{"formula": "reaction SiH2OCH3* → SiHOCH3* + H* on Si-terminated ZrSi2(021) (axes c < a < b)", "xc": "optB88-vdW//rev-vdW-DF2", "remark": "the same calculation in rev-vdW-DF2 missed its lab check", "ETS − EIS, with the adsorbed reactant as initial state [eV]": 0.62}
{"formula": "Ti(NH2)(HI)I3(ads) → Ti(NH2)I3(ads) + HI(ads) on mixed-terminated (N/Ti) TiN(100)", "xc": "RPBE//rev-vdW-DF2", "remark": "a pose with a barely broken bond is lower; the path may rise further; only an estimate, as no saddle converged; the top lies below the separated reactants or products", "ETS − EIS, with the adsorbed reactant as initial state [eV]": -0.01}
{"formula": "the reaction BCl* → B* + Cl* on Mo(321)", "xc": "r2SCAN+rVV10//rev-vdW-DF2", "remark": "the same calculation in rev-vdW-DF2 missed its lab check", "ETS − EIS, with the adsorbed reactant as initial state [eV]": 0.00}
{"formula": "decomposition of surface-bound CH3 to surface-bound CH2 and hydrogen adatom on Cu(111)", "xc": "optB88-vdW//rev-vdW-DF2", "remark": "the same calculation in rev-vdW-DF2 missed its lab check", "ETS − EIS, with the adsorbed reactant as initial state [eV]": 1.44}
{"formula": "CNH2(a) → NH2(a) + C(a) on the ruthenium (10-15) surface", "xc": "RPBE//rev-vdW-DF2", "ETS − EIS, with the adsorbed reactant as initial state [eV]": 0.97}
{"formula": "elementary step CH3NC(CH3)(O)NCH3* + * → CH3NC(CH3)O* + CH3N* on Rh(111)", "xc": "r2SCAN+rVV10//rev-vdW-DF2", "remark": "the same calculation in rev-vdW-DF2 missed its lab check; the slab's lower magnetic state isn't used", "ETS − EIS, with the adsorbed reactant as initial state [eV]": 0.29}
{"formula": "SiH2I2* → SiHI2* + H* on Si-terminated tetragonal MoSi2(112) with 16.9 preadsorbed Si atoms/nm²", "case": "1.24 nm² cell", "xc": "r2SCAN+rVV10//rev-vdW-DF2", "remark": "the same calculation in rev-vdW-DF2 missed its lab check on clean surfaces' barriers; the surface itself rearranges; the layer rearranges into a lower form than its reference; the layer has a lower arrangement that the search missed; counts from the reactant's rearranged layer; a lower path, on which other bonds change too, may exist", "ETS − EIS, with the adsorbed reactant as initial state [eV]": 0.35, "Ea,rev (from separately adsorbed products) [eV]": 1.96}
{"formula": "CH3C(CH)O(ads) → CH3CCH(ads) + O(ads) on Si-terminated CoSi2(111)", "xc": "rev-vdW-DF2", "remark": "this method missed its lab check", "ETS − EIS, with the adsorbed reactant as initial state [eV]": 1.29}
{"formula": "reaction AlH2(N(CH3)2)* → AlH2* + N(CH3)2* on Al-terminated γ-TiAl(110)", "xc": "rev-vdW-DF2", "remark": "this method missed its lab check", "ETS − EIS, with the adsorbed reactant as initial state [eV]": 0.84, "transition-state energy relative to the gas-phase reactant [eV]": -1.43}
{"formula": "Ta–ligand bond scission in Ta(CH3C(CH2)CH3)Cl4* giving TaCl4* + CH3C(CH2)CH3* over Al-terminated Al3Ta(110)", "xc": "RPBE//rev-vdW-DF2", "ETS − EIS, with the adsorbed reactant as initial state [eV]": 0.49}
{"formula": "COOH(ads) → CO2(ads) + H(ads) on Si-terminated Mo3Si(110)", "xc": "rev-vdW-DF2", "remark": "this method missed its lab check", "ETS − EIS, with the adsorbed reactant as initial state [eV]": 0.92}
{"formula": "decomposition of surface-bound CHNH to surface-bound HCN and hydrogen adatom on W(110)", "xc": "r2SCAN+rVV10//rev-vdW-DF2", "remark": "the same calculation in rev-vdW-DF2 missed its lab check", "ETS − EIS, with the adsorbed reactant as initial state [eV]": 1.07}